Simulation summary

Formula  Case  Functional  Remark  O 1s binding energy shift in the initial-state approximation, relative to the O mean in the pristine film [eV]  Change in the atom's initial-state O 1s binding energy on introducing the defect [eV]
amorphous phase of In-Ga-Zn-O with 2:1:2 cation stoichiometry  O atom (bonded to 2 In and 2 Zn; 3.54 Å from the defect) at an O vacancy (charge 0; the missing O was bonded to 2 In and 2 Zn; nearest metals Zn at 1.6 Å, Zn at 1.7 Å, In at 1.9 Å, In at 2.6 Å and Ga at 3.4 Å)  r²SCAN  not checked against measurements; a learned potential made the glass; with the core hole its sign may differ  0.01  -0.14
amorphous InGaZnO4 of low density (5.24 g/cm³)  O atom (bonded to 1 In and 2 Ga; 3.82 Å from the defect) at interstitial H (charge +1; as a hydroxyl; nearest metals Ga at 2.3 Å, Zn at 2.5 Å, In at 2.6 Å, Ga at 2.8 Å and Zn at 3.4 Å)  r²SCAN  not checked against measurements; a learned potential made the glass; includes a lasting rearrangement of the glass; without the cell's charged background, about 0.2 eV higher per unit of positive charge; with the core hole its sign may differ  0.44  -0.04
amorphous phase of In-Ga-Zn-O with 2:2:1 cation stoichiometry  O atom (bonded to 1 In and 2 Ga; 3.40 Å from the defect) at interstitial H (charge -1; as a hydroxyl; nearest metals Zn at 2.3 Å, Ga at 2.4 Å, Ga at 2.4 Å, In at 2.8 Å and In at 2.9 Å)  r²SCAN  not checked against measurements; a learned potential made the glass; it may ionize in a larger cell; metals trap two of the electrons, and in HSE06 such forms are almost never as stable as charge +1; without the cell's charged background, about 0.2 eV higher per unit of positive charge; with the core hole its sign may differ  0.13  -0.15
amorphous In-Zn oxide (In:Zn = 1:3)  O atom (bonded to 2 In and 2 Zn; 3.98 Å from the defect) at an O vacancy (charge +2; the missing O was bonded to 4 In; nearest metals In at 2.2 Å, In at 2.5 Å, In at 2.6 Å, In at 2.6 Å and Zn at 2.9 Å)  r²SCAN  not checked against measurements; a learned potential made the glass; without the cell's charged background, about 0.2 eV higher per unit of positive charge; with the core hole its sign may differ  -0.28  -0.01
a-Ga<sub>2</sub>O<sub>3</sub>  O atom (bonded to 3 Ga; 3.43 Å from the defect) at an O vacancy (charge +2; the missing O was bonded to 3 Ga; nearest metals Ga at 2.4 Å, Ga at 2.4 Å, Ga at 3.0 Å, Ga at 3.2 Å and Ga at 3.5 Å)  r²SCAN  not checked against measurements; a learned potential made the glass; includes a lasting rearrangement of the glass; without the cell's charged background, about 0.2 eV higher per unit of positive charge; with the core hole its sign may differ  -0.47  -0.18
amorphous phase of In-Ga-Zn-O with 1:2:1 cation stoichiometry  O atom (bonded to 3 In and 1 Zn; 3.06 Å from the defect) at interstitial H (charge +1; as a hydroxyl; nearest metals Ga at 2.4 Å, In at 2.6 Å, In at 2.7 Å, In at 2.9 Å and In at 3.0 Å)  r²SCAN  not checked against measurements; a learned potential made the glass; without the cell's charged background, about 0.2 eV higher per unit of positive charge; with the core hole its sign may differ  -0.31  0.03
amorphous phase of In-Ga-Zn-O with 2:1:1 cation stoichiometry  O atom (bonded to 1 In, 1 Ga and 1 Zn; 1.89 Å from the defect) at interstitial H (charge +1; as a hydroxyl; nearest metals In at 2.5 Å, Ga at 2.7 Å, In at 2.7 Å, In at 2.8 Å and In at 3.1 Å)  r²SCAN  not checked against measurements; a learned potential made the glass; without the cell's charged background, about 0.2 eV higher per unit of positive charge; with the core hole its sign may differ  0.36  0.31
amorphous Ga-Zn oxide (Ga:Zn = 2:1)  O atom (bonded to 3 Zn; 2.79 Å from the defect) at an O vacancy (charge 0; the missing O was bonded to 1 Ga and 2 Zn; nearest metals Zn at 1.3 Å, Ga at 1.8 Å, Zn at 2.8 Å, Ga at 3.0 Å and Zn at 3.1 Å)  r²SCAN  not checked against measurements; a learned potential made the glass; includes a lasting rearrangement of the glass; with the core hole its sign may differ  -0.62  0.61